[r2SCAN + spin-orbit coupling] H4K2Pt (P4_2/mnm), electrons: highest power factor normalised by the relaxation time at 300 K = 16 ×10¹⁰ W/(m K² s), highest power factor normalised by the relaxation time at 600 K = 34 ×10¹⁰ W/(m K² s), highest power factor normalised by the relaxation time at 900 K = 47 ×10¹⁰ W/(m K² s)
[r2SCAN + spin-orbit coupling] ZrP2Se6 (R3), electrons: highest power factor normalised by the relaxation time at 300 K = 15 ×10¹⁰ W/(m K² s), highest power factor normalised by the relaxation time at 600 K = 21 ×10¹⁰ W/(m K² s), highest power factor normalised by the relaxation time at 900 K = 22 ×10¹⁰ W/(m K² s)
[r2SCAN + spin-orbit coupling] defect chalcopyrite Al2CdSe4, holes: highest power factor normalised by the relaxation time at 300 K = 19 ×10¹⁰ W/(m K² s), highest power factor normalised by the relaxation time at 600 K = 36 ×10¹⁰ W/(m K² s), highest power factor normalised by the relaxation time at 900 K = 42 ×10¹⁰ W/(m K² s)
[r2SCAN + spin-orbit coupling] Ru3Sb2Zr2 (R3m), holes (remark: The undoped crystal's own electrons and holes change the coefficient by 10 μV/K or more up to 10¹⁸ per cm³ at 600 K and up to 10¹⁹ at 900 K, and the second set's often at heavier doping and lower temperature too. Those values hang on the gap, and on giving electrons and holes the same relaxation time. HSE06 gives these bands a gap of 1.15 eV): highest power factor normalised by the relaxation time at 300 K = 7.6 ×10¹⁰ W/(m K² s), highest power factor normalised by the relaxation time at 600 K = 25 ×10¹⁰ W/(m K² s), highest power factor normalised by the relaxation time at 900 K = 44 ×10¹⁰ W/(m K² s)
[HSE06 + spin-orbit coupling] AsFO4Ti (C2/c), holes: highest power factor normalised by the relaxation time at 300 K = 7.0 ×10¹⁰ W/(m K² s), highest power factor normalised by the relaxation time at 600 K = 15 ×10¹⁰ W/(m K² s), highest power factor normalised by the relaxation time at 900 K = 22 ×10¹⁰ W/(m K² s)
[HSE06 + spin-orbit coupling] AgBaS3Y (Cmcm), electrons: highest power factor normalised by the relaxation time at 300 K = 3.9 ×10¹⁰ W/(m K² s), highest power factor normalised by the relaxation time at 600 K = 11 ×10¹⁰ W/(m K² s), highest power factor normalised by the relaxation time at 900 K = 20 ×10¹⁰ W/(m K² s)
[r2SCAN + spin-orbit coupling] F6PbZn (R-3), electrons: highest power factor normalised by the relaxation time at 300 K = 3.3 ×10¹⁰ W/(m K² s), highest power factor normalised by the relaxation time at 600 K = 9.1 ×10¹⁰ W/(m K² s), highest power factor normalised by the relaxation time at 900 K = 16 ×10¹⁰ W/(m K² s)
[HSE06 + spin-orbit coupling] As2Ca2Cd (Cmc2_1), electrons: highest power factor normalised by the relaxation time at 300 K = 6.0 ×10¹⁰ W/(m K² s), highest power factor normalised by the relaxation time at 600 K = 20 ×10¹⁰ W/(m K² s), highest power factor normalised by the relaxation time at 900 K = 38 ×10¹⁰ W/(m K² s)
[r2SCAN + spin-orbit coupling] Cu2CdSiSe4 (I-42m), electrons (remark: The undoped crystal's own electrons and holes change the coefficient by 10 μV/K or more up to 10¹⁸ per cm³ at 900 K, and the second set's often at heavier doping and lower temperature too. Those values hang on the gap, and on giving electrons and holes the same relaxation time. r2SCAN usually makes a gap too narrow. HSE06 gives these bands a gap of 1.45 eV): maximum S²σ/τ at 900 K for abs(S) ≥ 100 μV/K = 7.0 ×10¹⁰ W/(m K² s)
[HSE06 + spin-orbit coupling] Zn2GeSiAs4 (I-42m), holes: maximum S²σ/τ at 300 K for abs(S) ≥ 100 μV/K = 7.2 ×10¹⁰ W/(m K² s), maximum S²σ/τ at 600 K for abs(S) ≥ 100 μV/K = 28 ×10¹⁰ W/(m K² s)
[HSE06 + spin-orbit coupling] layered perovskite F4MgRb2, electrons: highest power factor normalised by the relaxation time at 300 K = 3.0 ×10¹⁰ W/(m K² s), highest power factor normalised by the relaxation time at 600 K = 8.2 ×10¹⁰ W/(m K² s), highest power factor normalised by the relaxation time at 900 K = 15 ×10¹⁰ W/(m K² s)
[r2SCAN + spin-orbit coupling] CuLaMgP2 (P3m1), electrons (remark: The undoped crystal's own electrons and holes change the coefficient by 10 μV/K or more up to 10¹⁸ per cm³ at 600 K and up to 10¹⁹ at 900 K, and the second set's often at heavier doping and lower temperature too. Those values hang on the gap, and on giving electrons and holes the same relaxation time. r2SCAN usually makes a gap too narrow. HSE06 gives these bands a gap of 1.03 eV): maximum S²σ/τ at 300 K for abs(S) ≥ 100 μV/K = 13 ×10¹⁰ W/(m K² s)
[HSE06 + spin-orbit coupling] AsCuLi2 (P6_3/mmc), electrons: highest power factor normalised by the relaxation time at 300 K = 1.6 ×10¹⁰ W/(m K² s), highest power factor normalised by the relaxation time at 600 K = 5.4 ×10¹⁰ W/(m K² s), highest power factor normalised by the relaxation time at 900 K = 11 ×10¹⁰ W/(m K² s)
[r2SCAN + spin-orbit coupling] AgGaTe4Zn2 (I-42m), holes: highest power factor normalised by the relaxation time at 300 K = 5.6 ×10¹⁰ W/(m K² s), highest power factor normalised by the relaxation time at 600 K = 17 ×10¹⁰ W/(m K² s), highest power factor normalised by the relaxation time at 900 K = 32 ×10¹⁰ W/(m K² s)
[HSE06 + spin-orbit coupling] MgO6TeTi (P-31c), holes: highest power factor normalised by the relaxation time at 300 K = 28 ×10¹⁰ W/(m K² s), highest power factor normalised by the relaxation time at 600 K = 38 ×10¹⁰ W/(m K² s), highest power factor normalised by the relaxation time at 900 K = 40 ×10¹⁰ W/(m K² s)
[r2SCAN + spin-orbit coupling] Cd2Sb2Yb (P-3m1), electrons (remark: The undoped crystal's own electrons and holes change the coefficient by 10 μV/K or more up to 10²⁰ per cm³ at 300 K, up to 10²⁰ at 600 K and up to 10²¹ at 900 K, and the second set's often at heavier doping and lower temperature too. Those values hang on the overlap, and on giving electrons and holes the same relaxation time. r2SCAN can close a real gap): highest power factor normalised by the relaxation time at 300 K = 11 ×10¹⁰ W/(m K² s), highest power factor normalised by the relaxation time at 600 K = 38 ×10¹⁰ W/(m K² s), highest power factor normalised by the relaxation time at 900 K = 65 ×10¹⁰ W/(m K² s)
[HSE06 + spin-orbit coupling] beta-LaS2, electrons: highest power factor normalised by the relaxation time at 300 K = 2.7 ×10¹⁰ W/(m K² s), highest power factor normalised by the relaxation time at 600 K = 7.2 ×10¹⁰ W/(m K² s), highest power factor normalised by the relaxation time at 900 K = 13 ×10¹⁰ W/(m K² s)
[r2SCAN + spin-orbit coupling] Be2MgTe3 (Cc), electrons: maximum S²σ/τ at 300 K for abs(S) ≥ 100 μV/K = 2.9 ×10¹⁰ W/(m K² s), maximum S²σ/τ at 600 K for abs(S) ≥ 100 μV/K = 22 ×10¹⁰ W/(m K² s)
[r2SCAN + spin-orbit coupling] Cd2SeTe (R3m), holes (remark: The undoped crystal's own electrons and holes change the coefficient by 10 μV/K or more up to 10¹⁸ per cm³ at 600 K and up to 10¹⁹ at 900 K, and the second set's often at heavier doping and lower temperature too. Those values, of which some even have their sign reversed, hang on the gap, and on giving electrons and holes the same relaxation time. r2SCAN usually makes a gap too narrow. HSE06 gives these bands a gap of 0.77 eV): highest power factor normalised by the relaxation time at 300 K = 3.6 ×10¹⁰ W/(m K² s), highest power factor normalised by the relaxation time at 600 K = 11 ×10¹⁰ W/(m K² s), highest power factor normalised by the relaxation time at 900 K = 19 ×10¹⁰ W/(m K² s)
[HSE06 + spin-orbit coupling] CaGeO8P2 (C2/c), electrons: maximum S²σ/τ at 300 K for abs(S) ≥ 100 μV/K = 3.4 ×10¹⁰ W/(m K² s), maximum S²σ/τ at 600 K for abs(S) ≥ 100 μV/K = 15 ×10¹⁰ W/(m K² s)
[HSE06 + spin-orbit coupling] Ag2S2SnTe (Imm2), holes: highest power factor normalised by the relaxation time at 300 K = 6.4 ×10¹⁰ W/(m K² s), highest power factor normalised by the relaxation time at 600 K = 20 ×10¹⁰ W/(m K² s), highest power factor normalised by the relaxation time at 900 K = 40 ×10¹⁰ W/(m K² s)
[HSE06 + spin-orbit coupling] F2O2PRb (Pnma), electrons: highest power factor normalised by the relaxation time at 300 K = 3.1 ×10¹⁰ W/(m K² s), highest power factor normalised by the relaxation time at 600 K = 8.5 ×10¹⁰ W/(m K² s), highest power factor normalised by the relaxation time at 900 K = 15 ×10¹⁰ W/(m K² s)
[r2SCAN + spin-orbit coupling] MoS3SeW (P3m1), holes (remark: The undoped crystal's own electrons and holes change the coefficient by 10 μV/K or more up to 10¹⁹ per cm³ at 900 K, and the second set's often at heavier doping and lower temperature too. Those values hang on the gap, and on giving electrons and holes the same relaxation time. r2SCAN usually makes a gap too narrow. HSE06 gives these bands a gap of 1.08 eV): highest power factor normalised by the relaxation time at 300 K = 4.0 ×10¹⁰ W/(m K² s), highest power factor normalised by the relaxation time at 600 K = 12 ×10¹⁰ W/(m K² s), highest power factor normalised by the relaxation time at 900 K = 24 ×10¹⁰ W/(m K² s)
[HSE06 + spin-orbit coupling] Ag2BaS2Se2Sn (C2), holes: highest power factor normalised by the relaxation time at 300 K = 2.9 ×10¹⁰ W/(m K² s), highest power factor normalised by the relaxation time at 600 K = 7.8 ×10¹⁰ W/(m K² s), highest power factor normalised by the relaxation time at 900 K = 14 ×10¹⁰ W/(m K² s)
[r2SCAN + spin-orbit coupling] sulvanite-type Cu3NbSe4, electrons: highest power factor normalised by the relaxation time at 300 K = 14 ×10¹⁰ W/(m K² s), highest power factor normalised by the relaxation time at 600 K = 33 ×10¹⁰ W/(m K² s), highest power factor normalised by the relaxation time at 900 K = 42 ×10¹⁰ W/(m K² s)
[HSE06 + spin-orbit coupling] MgPTe3 (C2/m), electrons: maximum S²σ/τ at 300 K for abs(S) ≥ 100 μV/K = 9.4 ×10¹⁰ W/(m K² s)
[r2SCAN + spin-orbit coupling] SbSe2 (C2/m), holes (remark: The undoped crystal's own electrons and holes change the coefficient by 10 μV/K or more up to 10¹⁹ per cm³ at 900 K, and the second set's often at heavier doping and lower temperature too. Those values hang on the gap, and on giving electrons and holes the same relaxation time. r2SCAN usually makes a gap too narrow. HSE06 gives these bands a gap of 1.14 eV): highest power factor normalised by the relaxation time at 300 K = 35 ×10¹⁰ W/(m K² s), highest power factor normalised by the relaxation time at 600 K = 62 ×10¹⁰ W/(m K² s), highest power factor normalised by the relaxation time at 900 K = 82 ×10¹⁰ W/(m K² s)
[r2SCAN + spin-orbit coupling] O4Sc2Zn spinel, holes: highest power factor normalised by the relaxation time at 300 K = 23 ×10¹⁰ W/(m K² s), highest power factor normalised by the relaxation time at 600 K = 52 ×10¹⁰ W/(m K² s), highest power factor normalised by the relaxation time at 900 K = 68 ×10¹⁰ W/(m K² s)
[r2SCAN + spin-orbit coupling] AlCuHg2Se4 (I-4), holes (remark: The undoped crystal's own electrons and holes change the coefficient by 10 μV/K or more up to 10¹⁸ per cm³ at 300 K, up to 10¹⁹ at 600 K and up to 10²⁰ at 900 K, and the second set's often at heavier doping and lower temperature too. Those values, of which some even have their sign reversed, hang on the gap, and on giving electrons and holes the same relaxation time. r2SCAN usually makes a gap too narrow. HSE06 gives these bands a gap of 0.82 eV): maximum S²σ/τ at 300 K for abs(S) ≥ 100 μV/K = 15 ×10¹⁰ W/(m K² s)
[HSE06 + spin-orbit coupling] Se2Si (P2_1/c), holes: highest power factor normalised by the relaxation time at 300 K = 11 ×10¹⁰ W/(m K² s), highest power factor normalised by the relaxation time at 600 K = 14 ×10¹⁰ W/(m K² s), highest power factor normalised by the relaxation time at 900 K = 15 ×10¹⁰ W/(m K² s)
[r2SCAN + spin-orbit coupling] monazite-type O4PY, electrons: highest power factor normalised by the relaxation time at 300 K = 9.5 ×10¹⁰ W/(m K² s), highest power factor normalised by the relaxation time at 600 K = 19 ×10¹⁰ W/(m K² s), highest power factor normalised by the relaxation time at 900 K = 22 ×10¹⁰ W/(m K² s)
[r2SCAN + spin-orbit coupling] Ba2BiS5Sb (Cmc2_1), holes (remark: The undoped crystal's own electrons and holes change the coefficient by 10 μV/K or more up to 10²⁰ per cm³ at 300 K, up to 10²⁰ at 600 K and up to 10²⁰ at 900 K, and the second set's often at heavier doping and lower temperature too. Those values hang on the gap, and on giving electrons and holes the same relaxation time. r2SCAN can close a real gap. HSE06 gives these bands a gap of 0.22 eV): highest power factor normalised by the relaxation time at 300 K = 5.8 ×10¹⁰ W/(m K² s), highest power factor normalised by the relaxation time at 600 K = 10 ×10¹⁰ W/(m K² s), highest power factor normalised by the relaxation time at 900 K = 13 ×10¹⁰ W/(m K² s)